First-principles data

PBEsol gives NbRh2Al3 (space group P4/mmm) a DOS near EF (about ±0.4 eV) of 0.380 states/eV per atom. PBEsol predicts that substitutional Ti (Ti_Pd) in face-centered cubic Pd (1 out of 27) has a substitution energy E_sub of -3.46 eV. PBEsol predicts that a neutral Al-site vacancy (V_Al) in LaPt3Al2 (space group P6/mmm) (36-atom host supercell) has a DOS near EF (about ±0.4 eV) of 0.395 states/eV per atom. PET-MAD-S 1.6 (machine-learned potential) gives Pb7GaSn (space group P312) an E_form of 0.08 eV atom⁻¹. LDA predicts that a neutral Sr-site vacancy (V_Sr) (3-fold site) in Sr4N2HBr (space group R-3m) (32-atom supercell, elemental reference states) (remark: doubtful: it includes the strain energy of another functional's geometry) has an energy of formation of 5.10 eV. optB86b-vdW predicts that Ag6InSn (space group P-6m2) (remark: doubtful) has a DOS near EF (about ±0.4 eV) of 0.261 states/eV per atom. r2SCAN gives an atomically thin sheet of HfZrSnSe6 a computed largest eigenvalue gap in the neighborhood of the Fermi level of 0.545 eV and a computed electronic gap between occupied and empty levels of 0.487 eV. EAM (force field) predicts that CoPt6Ni5 (space group Cmmm) has a softest optical mode frequency at q = 0 (negative if unstable) of 70.53 cm^-1. SevenNet-l3i5 (machine-learned potential) gives a Bi-on-Ti substitution (Bi_Ti) in η-Ti3Cu3O (1 out of 12) a substitution energy E_sub of 2.23 eV. PBEsol predicts that neutral In on the Ti site (In_Ti) (site 4 of 4) in Ti6InBi (space group Amm2) (32-atom host supercell) has a DOS near EF (about ±0.4 eV) of 1.188 states/eV per atom. optB88-vdW predicts that Sn substituting for Al in NiAl2O4 (space group Fd-3m) (1 in 16) (remark: doubtful: it includes the strain energy of another functional's geometry) has a substitution energy E_sub of 5.66 eV. GW (G₀W₀@PBEsol) predicts that Y2Te3 (space group Fddd) has a computed largest eigenvalue gap in the neighborhood of the Fermi level of 1.192 eV and a computed electronic gap between occupied and empty levels of 1.192 eV.